isolated W atom on free-standing monolayer h-BN with a four-atom hole (one N and its 3 neighbours) passivated by one H on each of its 6 rim atoms, adatom at its binding site by r2SCAN+rVV10 => shortest W-H distance 2.78 Å